DFT results

Q: What does r2SCAN meta-GGA give for monoclinic Tb₆Dy₃Tm₂Th in C2/m, no. 12?
A: The total mag. moment w/o 4f contribution is 0.00 μB per formula unit.

Q: What does r2SCAN meta-GGA give for zircon-type TbCrO₄ (remark: 4f levels left out)?
A: The total mag. moment w/o 4f contribution is 1 μB per formula unit, the non-4f contribution to the magnetisation is 0.15 T and the Fermi-level spin polarization in percent (4f moments excluded) is 100.